Task: estimate the RPBE//rev-vdW-DF2 result for N loss from adsorbed MoNI2 to give MoI2* and N* on β-Mo2N(001) with Mo/N termination (remark: only an estimate, as no saddle converged).
Answer: activation barrier relative to the adsorbed reactant 1.17 eV

Q: What does rev-vdW-DF2 give for HCN(a) → CN(a) + H(a) on the Cu(111) facet (remark: this method missed its lab check)?
A: The activation barrier relative to the adsorbed reactant is 0.94 eV and the transition-state energy referenced to the vapor-phase reactant is 0.58 eV.

Q: What does optB88-vdW//rev-vdW-DF2 give for the reaction Al(CH3CH(CH2)CH3)2I* → Al(CH3CH(CH2)CH3)2* + I* on Al-terminated θ-CuAl2(001) (remark: the same calculation in rev-vdW-DF2 missed its lab check; the top lies below the separated reactants or products)?
A: The activation barrier relative to the adsorbed reactant is 0.11 eV and the transition-state energy referenced to the vapor-phase reactant is -1.71 eV.

Q: What does optB88-vdW//rev-vdW-DF2 give for the dissociation of adsorbed CH2CH into adsorbed CH2 and CH on the Si-terminated (112) surface of tetragonal MoSi2 (remark: the same calculation in rev-vdW-DF2 missed its lab check; the surface itself rearranges)?
A: The activation barrier relative to the adsorbed reactant is 0.77 eV.

Task: estimate the r²SCAN+rVV10//rev-vdW-DF2 result for the reaction BH2OC(CF3)(CHC(CF3)(O))* → hfac* + BH2* on Ir(211) (hfac: hexafluoroacetylacetonate) (remark: the same calculation in rev-vdW-DF2 missed its lab check; a bond is so stretched that an adsorbate may be little more than its pieces; a lower path, on which other bonds change too, may exist; the barrier may be far too high, as the path may not begin at the reactant's lowest pose; further bonds break past the saddle).
Answer: activation barrier relative to the adsorbed reactant 0.84 eV

Task: estimate the RPBE//rev-vdW-DF2 result for the reaction CH3NC(CH3)NC* → CH2NC(CH3)NC* + H* on Ru(10-15).
Answer: activation barrier relative to the adsorbed reactant 0.71 eV

Q: What does RPBE//rev-vdW-DF2 give for the reaction Ni(CH3N(CH3)CHCH(CH3)O)(dmap)* → Ni(dmap)* + CH3N(CH3)CHCH(CH3)O* on Ni/Si-terminated NiSi(111) (dmap: 1-dimethylamino-2-propoxide) (remark: the saddle has no imaginary mode on a rigid slab; the barrier may be too low, as DFT didn't follow the whole path)?
A: The activation barrier relative to the adsorbed reactant is 0.13 eV.

Task: estimate the RPBE//rev-vdW-DF2 result for SiH2(CH3)2(a) → SiH(CH3)2(a) + H(a) on the Mo(110) facet (remark: it probably has a faster way to split).
Answer: activation barrier relative to the adsorbed reactant 0.02 eV and transition-state energy referenced to the vapor-phase reactant -1.14 eV

Q: What does RPBE//rev-vdW-DF2 give for the reaction SiHCH2CHCH2* → CH2CHCH2* + SiH* on Si-terminated MnP-type RhSi(011) (axes b < a < c)?
A: The activation barrier relative to the adsorbed reactant is 0.23 eV.

Q: What does r²SCAN+rVV10//rev-vdW-DF2 give for the surface reaction Al(Me-amd)I(ads) → AlI(ads) + Me-amd(ads) on CoAl(110) with mixed Al/Co termination (Me-amd: N,N'-dimethylacetamidinate) (remark: the same calculation in rev-vdW-DF2 missed its lab check; a bond is so stretched that an adsorbate may be little more than its pieces; the barrier may be far too high, as the path may not begin at the reactant's lowest pose; the slab's lower magnetic state isn't used)?
A: The activation barrier relative to the adsorbed reactant is 1.02 eV.

Task: estimate the r²SCAN+rVV10//rev-vdW-DF2 result for the reaction cyclo[CH(SiCl3)CHCHCHCH]* → (Cp)* + SiCl3* on Co/Si-terminated CoSi(100) (remark: the same calculation in rev-vdW-DF2 missed its lab check; the slab's lower magnetic state isn't used).
Answer: activation barrier relative to the adsorbed reactant 1.40 eV and transition-state energy referenced to the vapor-phase reactant -0.37 eV

Q: What does r²SCAN+rVV10//rev-vdW-DF2 give for the decomposition of chemisorbed or physisorbed HCN to surface-bound CN and H on Al/Sc-terminated Al3Sc(111) (remark: the same calculation in rev-vdW-DF2 missed its lab check)?
A: The activation barrier relative to the adsorbed reactant is 1.21 eV and the transition-state energy referenced to the vapor-phase reactant is -0.73 eV.

Q: What does r²SCAN+rVV10//rev-vdW-DF2 give for the reaction HCN* → CN* + H* on Si/Ti-terminated C54-TiSi2(131) (axes a < b < c) (remark: the same calculation in rev-vdW-DF2 missed its lab check; the surface itself rearranges)?
A: The activation barrier relative to the adsorbed reactant is 0.75 eV.

Q: What does r²SCAN+rVV10//rev-vdW-DF2 give for the elementary step HCHO* + * → HCO* + H* on TaSi2(10-12) with Si termination (remark: the same calculation in rev-vdW-DF2 missed its lab check; the surface itself rearranges)?
A: The activation barrier relative to the adsorbed reactant is 1.19 eV and the transition-state energy referenced to the vapor-phase reactant is -1.00 eV.

Task: estimate the r²SCAN+rVV10//rev-vdW-DF2 result for the reaction CHCHC* → CHC* + CH* on Si-terminated tetragonal WSi2(112) (remark: the same calculation in rev-vdW-DF2 missed its lab check; a much lower path may exist).
Answer: activation barrier relative to the adsorbed reactant 2.42 eV

Task: estimate the r²SCAN+rVV10//rev-vdW-DF2 result for the cleavage of one H atom from adsorbed HfHN to form HfN* and H* on the Hf/N termination of HfN(100) (remark: the same calculation in rev-vdW-DF2 missed its lab check; the program warned about an electronic state).
Answer: activation barrier relative to the adsorbed reactant 0.87 eV

Q: What does r²SCAN+rVV10//rev-vdW-DF2 give for OH* → H* + O* on Si-terminated CoSi2(111) (remark: the same calculation in rev-vdW-DF2 missed its lab check)?
A: The activation barrier relative to the adsorbed reactant is 1.03 eV.

Task: estimate the RPBE//rev-vdW-DF2 result for the elementary step HCN* + * → CN* + H* on RuAl(100) with Al termination (remark: the saddle has no imaginary mode on a rigid slab).
Answer: activation barrier relative to the adsorbed reactant 0.95 eV and transition-state energy referenced to the vapor-phase reactant 0.15 eV

Task: estimate the r²SCAN+rVV10//rev-vdW-DF2 result for CH3(a) → CH2(a) + H(a) on the W(110) facet (remark: the same calculation in rev-vdW-DF2 missed its lab check).
Answer: activation barrier relative to the adsorbed reactant 0.62 eV

Q: What does r²SCAN+rVV10//rev-vdW-DF2 give for the reaction N(CH3)2* → CH3NCH2* + H* on Si-terminated NbSi2(10-12) (remark: the same calculation in rev-vdW-DF2 missed its lab check)?
A: The activation barrier relative to the adsorbed reactant is 1.52 eV.

Task: estimate the r²SCAN+rVV10//rev-vdW-DF2 result for SiH3SiH2SiH2 dissociation into SiH3SiH2 and SiH2 on the Si-terminated (011) surface of PtSi (lattice axes b < a < c) (remark: the same calculation in rev-vdW-DF2 missed its lab check).
Answer: activation barrier relative to the adsorbed reactant 0.67 eV

Task: estimate the r²SCAN+rVV10//rev-vdW-DF2 result for SiClOC(CH3)(CHC(CH3)(O))* → acac* + SiCl* on the Si-terminated IrSi(011) surface (b < a < c) (acac: acetylacetonate) (remark: the same calculation in rev-vdW-DF2 missed its lab check).
Answer: activation barrier relative to the adsorbed reactant 1.46 eV

Task: estimate the optB88-vdW//rev-vdW-DF2 result for the reaction Al(CH2CHCH2)(N(CH3)2)* → Al(N(CH3)2)* + CH2CHCH2* on Al/Ir-terminated IrAl(110) (remark: the same calculation in rev-vdW-DF2 missed its lab check).
Answer: activation barrier relative to the adsorbed reactant 0.55 eV

Task: estimate the rev-vdW-DF2 result for the reaction Al(C2H5)* → Al* + C2H5* on Al-terminated γ-TiAl(110) (remark: this method missed its lab check).
Answer: activation barrier relative to the adsorbed reactant 1.17 eV

Task: estimate the RPBE//rev-vdW-DF2 result for the elementary step cyclo[C(CHCH2)CHCHCHCH]* → cyclo[C(CHCH)CHCHCHCH]* + H* on the Rh(211) surface.
Answer: activation barrier relative to the adsorbed reactant 0.96 eV

Q: What does r²SCAN+rVV10//rev-vdW-DF2 give for the reaction Ta(HI)(NH)* → Ta(NH)* + HI* on N-terminated ε-TaN(10-11) (remark: the same calculation in rev-vdW-DF2 missed its lab check)?
A: The activation barrier relative to the adsorbed reactant is 0.76 eV.

Q: What does r²SCAN+rVV10//rev-vdW-DF2 give for the reaction Ru(dmbd)(CO)2* → Ru(dmbd)(CO)* + CO* on Ru/Si-terminated CsCl-type RuSi(110) (dmbd: 2,3-dimethylbutadiene) (remark: the same calculation in rev-vdW-DF2 missed its lab check)?
A: The activation barrier relative to the adsorbed reactant is 0.13 eV.

Q: What does optB88-vdW//rev-vdW-DF2 give for the reaction Ti(HBr)(NH)* → Ti(NH)* + HBr* on N/Ti-terminated TiN(100) (remark: the same calculation in rev-vdW-DF2 missed its lab check; freeing the products takes more than this barrier; a reactant or product has no intact minimum)?
A: The activation barrier relative to the adsorbed reactant is 0.39 eV.

Q: What does rev-vdW-DF2 give for the decomposition of chemisorbed or physisorbed SiH2Cl2 to surface-bound SiHCl2 and H on Si/Ti-terminated Ti5Si3(0001) (remark: this method missed its lab check; the program warned about an electronic state; the saddle has no imaginary mode on a rigid slab; it probably has a faster way to split)?
A: The activation barrier relative to the adsorbed reactant is 0.40 eV.

Task: estimate the r²SCAN+rVV10//rev-vdW-DF2 result for the reaction Si2Cl6* → 2 SiCl3* on Ni-terminated δ-Ni2Si(100) (axes b < a < c) (remark: the same calculation in rev-vdW-DF2 missed its lab check; only an estimate, as no saddle converged).
Answer: activation barrier relative to the adsorbed reactant 0.42 eV and transition-state energy referenced to the vapor-phase reactant -0.92 eV

Q: What does r²SCAN+rVV10//rev-vdW-DF2 give for the decomposition of chemisorbed or physisorbed CO2 to surface-bound CO and O on Al/Ni-terminated NiAl(110) (remark: the same calculation in rev-vdW-DF2 missed its lab check)?
A: The activation barrier relative to the adsorbed reactant is 0.74 eV and the transition-state energy referenced to the vapor-phase reactant is -0.15 eV.

Task: estimate the rev-vdW-DF2 result for dissociation of adsorbed B2 into 2 B adatoms on the Al-terminated Al3Ti(110) surface (remark: this method missed its lab check; the saddle has no imaginary mode on a rigid slab; a lower path, on which other bonds change too, may exist).
Answer: activation barrier relative to the adsorbed reactant 2.26 eV